Compound	Symmetry	System	Method	Remark	Result
MoHfGe	#62	(210) surface	RPBE	-	adsorption energy of O by RPBE -1.79 eV; adsorption energy of C by RPBE 1.65 eV; adsorption energy of C less that of O by RPBE 3.44 eV
Zn24Mg11PbO36	#42	-	evGW0	-	calculated band gap 2.83 eV
ReZr5Ba24O36	#147	-	r2SCAN meta-GGA	the magnetic order is undecided	largest atomic moment 1.41 μB; magnetisation 0.03 T; lead of parallel spins over the best other order 0.0 meV per magnetic atom
Y3AsO6	R-3	-	HSE06 hybrid DFT	-	calculated least direct gap 3.90 eV; calculated band gap with spin-orbit coupling 3.82 eV